Computed values

Q: What does rev-vdW-DF2//r²SCAN+rVV10 give for the reaction Ru(PhEt)(Et-chd) → Ru(PhEt)* + Et-chd (Ru(PhEt)(Et-chd) = (1-ethyl-1,4-cyclohexadiene)(ethylbenzene)ruthenium) at a full inhibitor layer of acetic acid (bound by AcOH + OH* → C2H3O2* + H2O; 3.4 per nm²) on a-SiO2 (4.1 OH/nm²) (1.45 nm² cell) (remark: not checked against measurements; one patch of a glass that a learned potential made; the slab has a lower form)?
A: The reaction energy (from the separated reactants to the separated products) is 2.30 eV.

Q: What does optB88-vdW//r²SCAN+rVV10 give for the reaction Ta(NMe2)5 → Ta(NMe2)4* + NMe2* (Ta(NMe2)5 = pentakis(dimethylamido)tantalum) on clean molybdenum (110) surface (1.12 nm² cell) (remark: not checked against measurements)?
A: The reaction energy (from the separated reactants to the adsorbed products, with the surface annealed) is -2.87 eV.

Q: What does optB88-vdW//rev-vdW-DF2 give for the CH2C(O)CHCCHC + O → CHC(O)CHCCHC + OH reaction with all species adsorbed on Ru(0001) (remark: not checked against measurements)?
A: The reaction energy (each species adsorbed separately) is 1.05 eV.

Task: estimate the optB88-vdW//rev-vdW-DF2 result for transfer of the cyclo-C(CH2)CHCHCHCH ligand from the Ir adatom of Ir(cyclo-C(CH2)CHCHCHCH)* to the Ir(111) surface (remark: this method puts whole depositions too far uphill).
Answer: reaction energy (each species adsorbed separately) 0.14 eV

Task: estimate the r²SCAN+rVV10//rev-vdW-DF2 result for the surface reaction CH3CH(CH3)O* → CH3CHCH3* + O* on the Al-terminated γ-TiAl(110) surface (remark: not checked against measurements; the slab's lower magnetic state isn't used).
Answer: reaction energy (each species adsorbed separately) -0.81 eV

Task: estimate the RPBE//rev-vdW-DF2 result for CH2CHCO(a) → CHCHCO(a) + H(a) on the Rh(111) facet (remark: not checked against measurements).
Answer: reaction energy (each species adsorbed separately) 0.11 eV